DFT results

interface of Si₀.₉₀₆₂₅Sn₀.₀₉₃₇₅ with Si₀.₇₈₁₂₅Ge₀.₂₁₈₇₅ on a (001) Si substrate | HSE06+SOC | conduction band step from Si₀.₉₀₆₂₅Sn₀.₀₉₃₇₅ to Si₀.₇₈₁₂₅Ge₀.₂₁₈₇₅: 0.095 eV | valence band step from Si₀.₇₈₁₂₅Ge₀.₂₁₈₇₅ to Si₀.₉₀₆₂₅Sn₀.₀₉₃₇₅: 0.168 eV | calculated band gap of Si₀.₉₀₆₂₅Sn₀.₀₉₃₇₅: 0.693 eV | calculated band gap of Si₀.₇₈₁₂₅Ge₀.₂₁₈₇₅: 0.956 eV
interface of MgS₀.₁₂₅Se₀.₈₇₅ with CdS on a (001) InP substrate | HSE06+SOC | conduction band step from MgS₀.₁₂₅Se₀.₈₇₅ to CdS: -1.238 eV | valence band step from CdS to MgS₀.₁₂₅Se₀.₈₇₅: -0.245 eV | calculated band gap of MgS₀.₁₂₅Se₀.₈₇₅: 3.575 eV | calculated band gap of CdS: 2.092 eV
interface of Ge with Si₀.₉₃₇₅Sn₀.₀₆₂₅ on a (001) Si₀.₄₀₆₂₅Ge₀.₅₉₃₇₅ substrate | HSE06+SOC | conduction band step from Ge to Si₀.₉₃₇₅Sn₀.₀₆₂₅: -0.560 eV | valence band step from Si₀.₉₃₇₅Sn₀.₀₆₂₅ to Ge: 0.674 eV | calculated band gap of Ge: 0.691 eV | calculated band gap of Si₀.₉₃₇₅Sn₀.₀₆₂₅: 0.804 eV
interface of In₀.₀₆₂₅Al₀.₉₃₇₅As with GaAs on a (001) GaAs substrate | HSE06+SOC | conduction band step from In₀.₀₆₂₅Al₀.₉₃₇₅As to GaAs: -0.116 eV | valence band step from GaAs to In₀.₀₆₂₅Al₀.₉₃₇₅As: -0.503 eV | calculated band gap of In₀.₀₆₂₅Al₀.₉₃₇₅As: 1.923 eV | calculated band gap of GaAs: 1.304 eV
interface of In₀.₀₆₂₅Al₀.₆₈₇₅Ga₀.₂₅As₀.₇₅Sb₀.₂₅ with In₀.₂₅Al₀.₃₇₅Ga₀.₃₇₅As on a (001) InP substrate | HSE06+SOC | conduction band step from In₀.₀₆₂₅Al₀.₆₈₇₅Ga₀.₂₅As₀.₇₅Sb₀.₂₅ to In₀.₂₅Al₀.₃₇₅Ga₀.₃₇₅As: -0.414 eV | valence band step from In₀.₂₅Al₀.₃₇₅Ga₀.₃₇₅As to In₀.₀₆₂₅Al₀.₆₈₇₅Ga₀.₂₅As₀.₇₅Sb₀.₂₅: 0.075 eV | calculated band gap of In₀.₀₆₂₅Al₀.₆₈₇₅Ga₀.₂₅As₀.₇₅Sb₀.₂₅: 1.525 eV | calculated band gap of In₀.₂₅Al₀.₃₇₅Ga₀.₃₇₅As: 1.185 eV
interface of Al₀.₆₈₇₅Ga₀.₃₁₂₅N with Al₀.₅Ga₀.₅N on a (0001) GaN substrate | HSE06+SOC | conduction band step from Al₀.₆₈₇₅Ga₀.₃₁₂₅N to Al₀.₅Ga₀.₅N: -0.246 eV | calculated band gap of Al₀.₆₈₇₅Ga₀.₃₁₂₅N: 4.447 eV | calculated band gap of Al₀.₅Ga₀.₅N: 4.121 eV
interface of Ba₀.₅Pb₀.₅Ti₀.₅Ge₀.₅O₃ with SrSn₀.₅Ti₀.₅O₃ on a (001) SrSn₀.₅Ti₀.₅O₃ substrate | a dielectric-dependent hybrid+SOC (remark: this method failed a lab check: barrier for electrons) | conduction band step from Ba₀.₅Pb₀.₅Ti₀.₅Ge₀.₅O₃ to SrSn₀.₅Ti₀.₅O₃: 0.732 eV
interface of Ge with Si on a (110) Si substrate | HSE06+SOC | conduction band step from Ge to Si: -0.144 eV | valence band step from Si to Ge: 1.094 eV | calculated band gap of Ge: 0.173 eV | calculated band gap of Si: 1.123 eV; vs expt.: the interface of Si with Ge: conduction band offset = 0.05 eV (in size, (001) face, Ge deposited by CVD on (001) Si, probably not pseudomorphic, reverse-bias capacitance), valence band offset = 0.2 eV (Ge's edge is the higher, (111) face, probably less accurate; Ge vacuum-deposited on cleaved Si(111) 2x1, UPS)